compound & symmetry & functional & result \\
\hline
ordered SrGa$_{1.5}$Al$_{2.5}$ & P-4m2, No. 115 & DFT (r2SCAN) & Ga–Al nearest-neighbor distance 2.56 angstrom; Ga–Ga nearest-neighbor distance 2.64 angstrom; Al–Al nearest-neighbor distance 2.67 angstrom; Sr–Ga nearest-neighbor distance 3.37 angstrom \\
Rh6Zn5In & Immm & DFT (r2SCAN) & Rh–Zn nearest-neighbor distance 2.58 angstrom; Rh–In nearest-neighbor distance 2.66 angstrom \\